Computed values

compound; space group; theory; remark; total magnetic moment per atom [μB per atom]
Ir2TaO6; P42/mnm; DFT (r2SCAN); -; 0.10
Co4SiP3; Pm, no. 6; DFT (r2SCAN); the magnetic order is undecided; 0.05
Mg3Rh3Bi; R-3m, no. 166; DFT (r2SCAN); -; 0.00
Co2SiP; P2_1/c, no. 14; DFT (r2SCAN); -; 0.00